{"compound": "Th3AuAsSe", "space_group": "Imm2", "method": "r2SCAN+rVV10", "modulus of rigidity [GPa]": 41, "Young modulus [GPa]": 109}
{"compound": "Nb5Mn4Pd", "space_group": "C2", "method": "r2SCAN", "modulus of rigidity [GPa]": 86, "Young modulus [GPa]": 216}